Simulation summary

transition-state theory on HSE06-D3(BJ)//r2SCAN+rVV10 run on a-Si₃N₄ surface bearing 4.3 NH₂ groups and 4.3 NH groups per nm², reaction [C5H7O2]* + Hf(NO3)4 → NO3* + [C5H7O2]Hf(NO3)3 at a full inhibitor layer of acetylacetone (enol) (bound by Hacac + NH2* → C5H7O2* + NH3; 3.4 per nm²), less one molecule per cell,, surface cell area 1.16 nm², p = 10 Pa (remark: not checked against measurements; from a constrained structure, not a true saddle; its edge-sharing tetrahedra may be unusually reactive; one patch of a glass that a learned potential made; the separated products may be too high; the slab has a lower form; with estimated vibrations) finished: log10 of the net turnover frequency in s⁻¹ at 150 °C, neglecting competing reactions = -22.0, log10 of the net turnover frequency in s⁻¹ at 250 °C, neglecting competing reactions = -18.2, log10 of the net turnover frequency in s⁻¹ at 350 °C, neglecting competing reactions = -15.9
transition-state theory on optB88-vdW//r2SCAN+rVV10 run on clean Ru(0001), reaction [C2F3O2]* + HfCp(NMe2)3 → NMe2* + [C2F3O2]Hf(C5H5)(NMe2)2* (HfCp(NMe2)3 = (cyclopentadienyl)tris(dimethylamido)hafnium) at a full inhibitor layer of CF3COOH (bound by CF3COOH → C2O2F3* + ½ H2; 6.3 per nm²), less one molecule per cell,, surface cell area 1.57 nm², p = 10 Pa (remark: not checked against measurements; from a constrained structure, not a true saddle; the adsorbed precursor is ionized, so this holds only at about one per cell; the final products' energy is unknown; with estimated vibrations) finished: log10 of the net turnover frequency in s⁻¹ at 150 °C, neglecting competing reactions = -48.9, log10 of the net turnover frequency in s⁻¹ at 250 °C, neglecting competing reactions = -40.9, log10 of the net turnover frequency in s⁻¹ at 350 °C, neglecting competing reactions = -35.4
transition-state theory on rev-vdW-DF2//r2SCAN+rVV10 run on clean W(110), reaction [C4H9O3P]H* + MoO2Cl2 → [C4H9O3P]MoOCl2(OH)* at a full inhibitor layer of butylphosphonic acid (bound by BuPO3H2 → PC4H10O3* + ½ H2; 5.4 per nm²), less one molecule per cell,, surface cell area 1.48 nm², p = 10 Pa (remark: not checked against measurements; from a constrained structure, not a true saddle; its electronic state is in doubt; other bonds change too; the adsorbed precursor is ionized, so this holds only at about one per cell; the reference layer relaxed to a lower form; the top may be a constrained point on the way into the layer; with estimated vibrations) finished: log10 of the net turnover frequency in s⁻¹ at 250 °C, neglecting competing reactions = 3.9, log10 of the net turnover frequency in s⁻¹ at 400 °C, neglecting competing reactions = 0.5, log10 of the net turnover frequency in s⁻¹ at 550 °C, neglecting competing reactions = -2.1
transition-state theory on rev-vdW-DF2//r2SCAN+rVV10 run on clean TiN (100) facet, reaction [C2H5O]* + HfCl4 → Cl* + [C2H5O]HfCl3 at a full inhibitor layer of ethanol (bound by EtOH → C2H5O* + ½ H2; 6.7 per nm²), surface cell area 1.78 nm², p = 10 Pa (remark: not checked against measurements; from a constrained structure, not a true saddle; in the adsorbed product the ligand only bridges to the surface; the constraint may raise the top; with estimated vibrations) finished: log10 of the net turnover frequency in s⁻¹ at 150 °C, neglecting competing reactions = -20.0, log10 of the net turnover frequency in s⁻¹ at 250 °C, neglecting competing reactions = -16.1, log10 of the net turnover frequency in s⁻¹ at 350 °C, neglecting competing reactions = -13.5